Calculated properties

Within RPBE + defect scattering theory, a nitrogen interstitial paired with a vacant aluminum site in scandium trialuminide (Pm-3m, #221) (remark: not checked against measurements) is found to have a Δρ_0/c in the dilute limit of 20.2 μΩ cm per at.%.
Cl incorporated on the Si sublattice where Si-terminated NiSi2(111) meets Ta-terminated WC-type TaN(0001) in a coincidence lattice (1 solute per 0.88 nm², 7:12 surface unit cell match, twist angle 10.9°, TaN strain -1% and -1%) was studied in DFT-PBEsol (remark: not checked against measurements; an idealized interface, with no sites tried inside the TaN), where its lowest segregation energy, referenced to a substitutional site in bulk NiSi2 (negative values favour segregation) equals -0.93 eV.
The band of the symmetric N-H stretch of NH2 bonded to Hf (2 modes per cell) at the reacting site before the step N-H* + N-Hf(NH2)3* → (N)2Hf(NH2)2* + NH3 (earlier: HfCl4 binds at N-H and loses Cl as HCl, then NH3 replaces the grafted group's Cl with NH2, releasing HCl (three times)) on AlN(10-10), with one NH2 on each top Al and one H on each top N (0.9 nm² cell) was studied in r2SCAN+rVV10, where its intensity-weighted centroid of the harmonic frequencies equals 3487 cm^-1, its anharmonic wavenumber ν̃_anh (Morse approximation) equals 3330 cm^-1 and its harmonic vibrational frequency upon H-to-D isotopic substitution equals 2523 cm^-1.
CCCCC* dissociation into CCCC* and C* on the Al/Co-terminated CoAl(110) surface was studied in harmonic transition-state theory on r2SCAN+rVV10//rev-vdW-DF2 (remark: the same calculation in rev-vdW-DF2 missed its lab check on barriers; the slab's lower magnetic state isn't used), where its log10 of the reverse rate constant in s⁻¹ at 300 °C, per site at unit coverages equals -3.9.